Relaxed structures from a DFT study of the aqueous oxidation of the Si-Si bond of Si(OH)-Si at a corner of a ten-atom cage cut from silicon and capped with H, as on a (111) face (a cluster model of silicon) by H2O2 with HCl; 3 further explicit waters, its parts already together

They can include metastable forms and fragments. Learned potentials proposed many of the starting structures.

The reactants' complex (1 Cl, 25 H, 6 O and 10 Si atoms, singlet), relaxed in B3LYP-D4 in a continuum of water:
42
pbc="F F F"
O 0.426 0.951 -1.245
Si 0.065 0.035 0.132
Si 1.429 0.678 1.935
Si 0.979 -0.699 3.784
Si 1.414 -2.933 3.208
Si 0.052 -3.573 1.407
Si -2.203 -3.34 2.018
Si -2.648 -1.105 2.582
Si -1.279 -0.474 4.381
Si -2.199 0.26 0.722
Si 0.509 -2.195 -0.439
O -1.138 0.947 -3.505
O -2.077 1.879 -2.937
Cl -0.172 3.979 -1.515
O 1.892 3.278 -3.607
O 2.83 1.153 -2.557
O 0.377 2.266 -5.362
H 0.281 1.932 -1.194
H 1.167 2.103 2.284
H 2.86 0.556 1.539
H 1.847 -0.295 4.928
H 2.848 -3.089 2.838
H 1.143 -3.814 4.378
H 0.333 -4.992 1.042
H -2.497 -4.221 3.182
H -3.078 -3.761 0.889
H -4.082 -0.961 2.968
H -1.574 -1.336 5.559
H -1.562 0.938 4.763
H -3.059 -0.15 -0.422
H -2.502 1.682 1.044
H -0.338 -2.59 -1.599
H 1.936 -2.332 -0.841
H -0.553 0.718 -2.737
H -1.509 2.626 -2.615
H 3.557 1.286 -1.929
H 1.245 3.601 -2.906
H 2.357 2.45 -3.191
H 2.039 0.939 -2.007
H 1.296 2.913 -4.381
H -0.239 1.772 -4.764
H -0.172 2.916 -5.828

The products' complex (1 Cl, 25 H, 6 O and 10 Si atoms, singlet), relaxed in B3LYP-D4 in a continuum of water:
42
pbc="F F F"
O -1.284 2.306 0.267
Si -0.54 1.009 -0.439
Si -1.811 0.218 -2.266
Si -0.696 -1.436 -3.513
Si 1.51 -0.788 -3.985
Si 2.637 -0.305 -1.983
Si 2.589 -2.158 -0.53
Si 0.479 -3.176 -0.294
Si -0.574 -3.48 -2.367
Si -0.866 -1.756 1.001
Si 1.635 1.612 -1.069
O -0.028 2.093 3.879
O -0.347 -0.196 0.698
Cl -3.971 1.641 1.407
O -2.293 0.901 3.889
O -0.113 3.923 2.1
O 1.534 0.391 2.742
H -2.208 2.148 0.626
H -2.034 1.393 -3.155
H -3.14 -0.285 -1.823
H -1.439 -1.642 -4.79
H 1.527 0.417 -4.86
H 2.194 -1.894 -4.711
H 4.069 -0.012 -2.281
H 3.089 -1.753 0.813
H 3.535 -3.173 -1.075
H 0.639 -4.489 0.396
H 0.187 -4.452 -3.199
H -1.938 -4.035 -2.14
H -2.304 -1.859 0.646
H -0.706 -1.98 2.458
H 2.393 2.095 0.119
H 1.61 2.692 -2.092
H -0.086 2.878 3.213
H -0.943 1.618 3.878
H -2.836 1.104 3.082
H 2.335 0.797 2.373
H -2.177 -0.063 3.886
H -0.548 3.42 1.366
H -0.7 4.67 2.293
H 0.641 1.433 3.473
H 0.976 0.171 1.968

The reactants' complex (1 Cl, 25 H, 6 O and 10 Si atoms, singlet), relaxed in B3LYP-D4 in a continuum of water:
42
pbc="F F F"
O -1.222 0.785 -1.242
Si -0.606 -0.452 -0.178
Si -2.423 -1.682 0.649
Si -1.554 -3.4 1.996
Si -0.142 -4.774 0.719
Si 1.647 -3.51 -0.126
Si 2.856 -2.564 1.651
Si 1.45 -1.184 2.928
Si -0.34 -2.451 3.768
Si 0.622 0.538 1.56
Si 0.792 -1.802 -1.492
O 1.162 3.853 -0.82
O 1.972 4.847 -1.477
Cl -3.14 2.552 -0.025
O -1.245 4.856 -1.059
O -1.17 4.192 -3.754
O 0.357 2.064 -2.635
H -1.93 1.442 -0.848
H -3.313 -0.799 1.447
H -3.196 -2.241 -0.493
H -2.689 -4.203 2.535
H 0.385 -5.875 1.571
H -0.907 -5.38 -0.405
H 2.542 -4.378 -0.945
H 3.996 -1.768 1.117
H 3.407 -3.65 2.507
H 2.219 -0.585 4.056
H 0.185 -3.533 4.646
H -1.235 -1.584 4.583
H -0.252 1.457 2.337
H 1.745 1.322 0.98
H 0.008 -2.371 -2.621
H 1.89 -0.966 -2.049
H -1.32 4.719 -2.034
H 2.425 5.275 -0.729
H -0.533 1.331 -1.877
H 0.24 4.276 -0.829
H -1.863 4.19 -0.678
H -0.67 3.372 -3.565
H -2.007 3.893 -4.139
H 0.812 2.682 -1.995
H 1.045 1.507 -3.035

An intermediate (1 Cl, 25 H, 6 O and 10 Si atoms, singlet), relaxed in B3LYP-D4 in a continuum of water:
42
pbc="F F F"
O 0.317 -2.702 0.206
Si 0.392 -0.969 0.379
Si -1.249 0.491 -0.511
Si -0.406 2.655 -0.886
Si 0.965 2.62 -2.786
Si 2.692 1.093 -2.377
Si 3.994 2.019 -0.662
Si 2.704 2.051 1.296
Si 0.807 3.393 0.981
Si 2.058 -0.146 1.823
Si 1.8 -0.957 -1.643
O -0.443 -2.212 2.81
O -0.857 -1.176 1.865
Cl -3.776 -3.154 -1.044
O -3.222 -1.925 1.641
O -4.781 0.103 2.002
O -0.971 -3.779 -1.621
H 0.05 -3.155 1.028
H -1.668 -0.062 -1.832
H -2.491 0.641 0.298
H -1.563 3.573 -1.109
H 0.153 2.202 -3.964
H 1.506 3.979 -3.073
H 3.529 0.936 -3.606
H 5.217 1.199 -0.425
H 4.441 3.397 -1.012
H 3.511 2.6 2.427
H 1.217 4.813 0.789
H -0.058 3.339 2.194
H 1.64 -0.17 3.258
H 3.271 -1.011 1.723
H 2.989 -1.853 -1.462
H 1.077 -1.535 -2.824
H -0.017 -1.693 3.517
H -3.851 -1.131 1.763
H -3.392 -2.322 0.73
H -0.716 -3.387 -2.477
H -2.218 -1.577 1.688
H -5.72 -0.104 1.864
H -4.573 0.782 1.338
H -1.961 -3.55 -1.457
H -0.394 -3.313 -0.85
